HSE06 on r2SCAN geometries predicts that an O atom (bonded to 3 Ga at 1.80 to 1.88 Å) in gallium zinc oxide (amorphous, 5 Ga per 1 Zn) (quenched structure 4, no defects) (remark: such values missed their lab check; a learned potential made the glass) has a ¹⁷O QCC (C_Q) of 4.79 MHz. PBEsol ΔSCF on r2SCAN geometries gives In on Ga's site next to Zr on Ga's site in β-Ga2O3 [C2/m] (charge +1, on the Ga site with 6 O at 1.94 to 2.07 Å, atom: In with 6 O at 2.06 to 2.23 Å, part of the defect) (remark: such values missed their lab check, which had only other elements) an In 3d core-level shift with respect to In_Ga in the 0 charge state of 0.39 eV.